First-principles data

211 MAX phase Ta2AlC, (0001) facet | DFT (r2SCAN) | surface energy 2.56 J/m2
Ba2Ti2O5 (space group P4/mmm, No. 123), (101) facet | DFT (r2SCAN) | surface energy 0.96 J/m2
HfSn7O16 (space group Immm, No. 71), (100) facet | DFT (r2SCAN) | surface energy 1.28 J/m2
CrB (space group Cmcm), (010) surface | DFT (r2SCAN) | surface energy 2.91 J/m2
Zr4N (space group Cmce, No. 64), (221) facet | DFT (r2SCAN) | surface energy 1.88 J/m2
Ti2CrRh (space group P4/mmm, No. 123), (201) facet | DFT (r2SCAN) | surface energy 2.45 J/m2
Zr8Pd3In (space group P4/mmm, No. 123), (106) facet | DFT (r2SCAN) | surface energy 1.55 J/m2
Ba2CaUO6 (space group P21/c, No. 14), (011) facet | DFT (r2SCAN) | surface energy 1.02 J/m2
TiNbN2 (space group P63/mmc, No. 194), (20-21) facet | DFT (r2SCAN) | surface energy 2.12 J/m2
La4AgO7 (space group C2/m, No. 12), (20-1) facet | DFT (r2SCAN) | surface energy 0.82 J/m2
NaSn3Se4 (space group I4/mmm, No. 139), (101) facet | r2SCAN+rVV10 | surface energy 0.38 J/m2
LiY18Cu5Si6S42 (space group R3, No. 146), (01-12) facet | DFT (r2SCAN) (remark: perhaps lowered by a distortion) | surface energy 0.74 J/m2
Er6Cu16Al7 (space group Fm-3m, No. 225), (331) facet | DFT (r2SCAN) | surface energy 1.67 J/m2
LiAg23S8F8 (space group P1, No. 1), (1-10) facet | DFT (r2SCAN) | surface energy 0.37 J/m2
double perovskite Ca2CrWO6, (10-1) facet | DFT (r2SCAN) | surface energy 1.24 J/m2
WB4 (space group P63/mmc, No. 194), (10-12) facet | DFT (r2SCAN) | surface energy 3.40 J/m2
La16IrSi11 (space group P-4, No. 81), (101) facet | DFT (r2SCAN) | surface energy 1.05 J/m2
Ba8Pt8WTe7O48 (space group P312, No. 149), (0001) facet | DFT (r2SCAN) | surface energy 0.88 J/m2
Ta5Co (space group C2/m, No. 12), (310) facet | DFT (r2SCAN) | surface energy 2.65 J/m2
CuInO3 (space group R3m, No. 160), (01-18) facet | DFT (r2SCAN) | surface energy 0.94 J/m2
CaCu5-type ThFe5, (0001) facet | DFT (r2SCAN) | surface energy 2.04 J/m2
Ga16Al16As31P (space group Fmm2, No. 42), (100) facet | DFT (r2SCAN) | surface energy 0.79 J/m2
Cu3GeSe4 (space group I-42m), (102) surface | DFT (r2SCAN) | surface energy 0.48 J/m2
TiNb5C4 (space group C2/m, No. 12), (001) facet | DFT (r2SCAN) | surface energy 2.76 J/m2